Computed values

We ran r2SCAN on HSE06 geometries on the Mg-Cu pair (MgZn–CuZn) in zinc oxide (charge 0, spin 1/2, about C1 symmetry, nucleus: Cu with 4 O at 1.89 to 2.04 Å, part of the defect and with the most spin) and found that its integrated spin magnetization in the atom's Voronoi volume is 0.696 electrons.

We ran HSE06-D3(BJ)//r2SCAN+rVV10 on a neutral Bi atom on Si's site in clean Si(001)-2×1, calculated in a cell of four dimers (1.18 nm² cell) (remark: r2SCAN+rVV10 missed its lab check) and found that its segregation energy from layer 9 to the surface layer, negative if favorable is -2.12 eV, its energy of the atom in the second layer relative to the ninth layer is -0.68 eV, its E_seg(9→3), inter-row site, negative = favourable is -0.59 eV, its segregation energy from the ninth to the fourth atomic layer (between the dimer rows), negative if favourable is -0.54 eV and its layer-9-to-layer-6 segregation energy, negative values favour segregation is -0.24 eV.

We ran HSE06-D3(BJ)//r2SCAN+rVV10 on the etch step I(g) → I (on its neighbour Si and a further Si), with the surface's Si-Si parted (the first reaction of I• near the Si-Si back bond of (*Si)2(*SiH)SiI) on mono-H-terminated Si(100)-(2×1) (one H bonded to each dimer atom) (1.18 nm² surface cell) (remark: this method missed its lab check on barriers; a barrierless path may exist; a lower path may exist; another bond may react more easily; semilocal DFT tends to lower or remove radicals' barriers; the saddle may be that of another motion) and found that its activation energy of the reverse reaction is 0.18 eV.

When gaseous SnF(hmds) (name: (bis(trimethylsilyl)amido)fluorotin) is calculated with binary-encounter-Bethe (BEB) theory on Hartree-Fock orbitals with an ωB97M-V threshold (remark: not checked against measurements), the Maxwell-averaged electron ionisation rate coefficient ⟨σv⟩ at T_e = 2 eV is 6.4e-16 m³/s, the Maxwell-averaged electron ionisation rate coefficient ⟨σv⟩ at T_e = 3 eV is 5.3e-15 m³/s, the Maxwell-averaged electron ionisation rate coefficient ⟨σv⟩ at T_e = 5 eV is 3.6e-14 m³/s and the Maxwell-averaged electron ionisation rate coefficient ⟨σv⟩ at T_e = 10 eV is 2e-13 m³/s.

When a surface Hf atom (bonded to 6 O, and to Cl of the adsorbate; 4.0 Å below the adsorbate-free surface's top heavy atom) beside intact adsorbed Cl2 on am-HfO2 with a surface F concentration of 6.7 at./nm² (0.84 nm⁻² coverage) is calculated with r2SCAN ΔSCF on r2SCAN+rVV10 geometries (remark: its lab check passed, but had no case like this; one small patch, and a learned potential made the glass; the surface is metastable, as it has a lower form; its calibration, in a metal, may not carry over; less sure for a transition metal in a compound), the Hf 4f7/2 BE (vs. E_vac of the adsorbate-free surface, one-point calibration to experiment) is 21.89 eV.

We ran LAK on r2SCAN geometries on an O atom (bonded to 3 In; 2.96 Å from the defect) at an O vacancy holding one H (charge -1; as H on metal; the missing O was bonded to 4 In; nearest metals In at 2.0 Å, In at 2.0 Å, In at 2.5 Å, In at 2.5 Å and Zn at 3.4 Å) in a-InGaZnO (In:Ga:Zn = 10:1:1) (remark: such values missed their lab check; a learned potential made the glass; it may ionize in a larger cell; metals trap two of the electrons, and in HSE06 such forms are almost never as stable as charge +1) and found that its C_Q(¹⁷O) is 5.44 MHz.

When Ir(EtCp)(CO)2 + OH → Ir(cyclo[C(CH2CH2)CHCHCHCH])(CO)2 + H2O in the gas phase is calculated with transition-state theory with Eckart tunneling on ωB97M-V//ωB97X-D3(BJ) (remark: not checked against measurements), the decadic logarithm of the fraction of reactive collisions in the infinite-pressure limit at 100 °C is -3.7, the decadic logarithm of the fraction of reactive collisions in the infinite-pressure limit at 200 °C is -3.9, the decadic logarithm of the fraction of reactive collisions in the infinite-pressure limit at 300 °C is -3.9 and the decadic logarithm of the fraction of reactive collisions in the infinite-pressure limit at 400 °C is -3.9.

When ZrCl4 adsorbed on AlN(0001), with OH on three in four of the top Al atoms and H2O on the rest (coverage 1.00 per nm², intact) is calculated with r2SCAN+rVV10 (remark: partly dissociated, with a bond stretched by over 18%; the slab has an unscreened polarization field; the surface is metastable, as it has a lower form; a bond of the surface opens), the shortest bond from adsorbate Zr to surface O is 2.15 Å, the shortest H···Cl hydrogen-bond distance (surface O-H donor) is 1.91 Å and the maximum adsorption-induced Zr–Cl bond length change is 0.421 Å.

We ran HSE06 hybrid DFT on Be on Ga's site next to Li on Ga's site in β-Ga2O3 (C2/m) (charge -2, spin 1/2, on the Ga site with 4 O at a mean 1.84 Å and the Ga site with 6 O at a mean 2.00 Å, about C1 symmetry, nucleus: Ga with 4 O at 1.81 to 1.86 Å, 3.37 Å from the atom with the most spin) (remark: the isotropic part lacks core polarization) and found that its gallium-69 hyperfine parameter along the principal axis of weakest coupling is -5.70 MHz, its ⁶⁹Ga principal hyperfine coupling constant (second largest in magnitude) is -6.99 MHz and its largest-magnitude principal value of the ⁶⁹Ga hyperfine tensor is -7.11 MHz.

When oxygen vacancy with 2 incorporated fluorine atoms near the interface of amorphous HfO2 on amorphous InGaZnO4 (z = 2.0 Å into amorphous InGaZnO4, with z = 0 at interface 2) is calculated with r2SCAN meta-GGA (remark: one site in one model; a nearby site is lower; a lower state of another sort isn't counted; a lower structure may be missing; not checked against measurements), the passivation energy gain relative to 2 free F atoms (positive = bound), for the Fermi level at E_C in a-InGaZnO4 is 8.26 eV.

When [Zr(C6H4NO2)(OH)(H2O)5]²⁺ dissolved in water (dodecahedral, singlet, ligand bound by 1 carboxyl O and 1 ring N; ligand, in any protonation state: picolinate) is calculated with B3LYP-D4/C-PCM with no outer waters, the length of the O–H bond to the most positive H atom is 0.972 Å, the zero-point vibrational energy is 610.3 kJ mol⁻¹ and the coordination number of Zr is 8.

When the reaction Ge-Se + NH3 → Ge-NH2 + H-Se of one molecule with one Ge-Se bond in amorphous GeSe2 (at one 2.4 Å bond picked as typical, with the attacked Ge bonded to 4 Se, and the leaving Se to 2 Ge at an angle of 101° to the bond) is calculated with transition-state theory on r2SCAN+rVV10 (remark: not checked against measurements; a learned potential made the glass; the highest of 2 saddles; a higher saddle may lie on the way; no tunnelling or back reaction), the decadic logarithm of the kinetic prefactor in s⁻¹ with the zero-point vibrational term at 25 °C is 14.9, the log10 of the rate constant in s⁻¹ from the pre-reaction complex at 400 °C is 5.7, the reaction rate per bond at 400 °C in equilibrium with a gas reservoir at 1 bar (log10 of the value in s⁻¹) is -5.2, the decadic logarithm of the kinetic prefactor in s⁻¹ with the zero-point vibrational term at 400 °C is 13.7, the log10 of the rate constant in s⁻¹ from the pre-reaction complex at 900 °C is 8.8 and the reaction rate per bond at 900 °C in equilibrium with a gas reservoir at 1 bar (log10 of the value in s⁻¹) is -0.4.

We ran rev-vdW-DF2 on loss of CH3 from adsorbed AlH(CH3)2, giving AlH(CH3)* and CH3*, on Al-terminated Al3Ti(110) already carrying 3.6 N(CH3)2 per nm² (surface cell area 1.4 nm²) (remark: the saddle has no imaginary mode on a rigid slab; the layer rearranges into a higher form than its reference, and a lower one may exist) and found that its length of the breaking Al-C bond in the transition state is 2.11 Å, its total net Bader charge of the adsorbed species in the TS geometry is -0.63 e and its ZPE correction to E_a,fwd is -0.01 eV.

We ran ωB97X-D3(BJ) on the gas-phase oxidative addition RhCp + H2S → RhHCp(SH) and found that its net charge on the Rh atom in reactant 1 by Hirshfeld partitioning is 0.23 e, its S–H bond length (reacting bond, second reactant) is 1.34 Å, its Mayer bond order (MBO) of the reactive S–H bond in the second reactant is 0.99 and its Hirshfeld charge on S in the second reactant is -0.13 e.

When interstitial H near the interface of Si4O5N2 on Si(001) (0.0 Å into the amorphous Si4O5N2 from interface 1, bonded to 1 Si at charge +1, bonded to 1 Si at charge -1) is calculated with HISS (remark: one site in one model; shallow levels aren't counted; includes a wider rearrangement of the stack; its rebonding leaves an atom further out short of a bond), the stable defect charge at E_F − E_V = 0, with E_V that of Si is 1 e and the stable defect charge at the n-type limit of the Si gap (E_F = E_CBM) is -1 e.

When an O vacancy with Mg in place of Hf beside it near the interface of amorphous HfO2 on amorphous SiO2 (z = 1.2 Å into amorphous HfO2, with z = 0 at interface 1) is calculated with HSE06 hybrid DFT (remark: one site in one model), the total spin magnetisation in charge state -1 is 1 μB and the max. Hirshfeld spin per atom (Hf, q = -1) is 0.34 μB.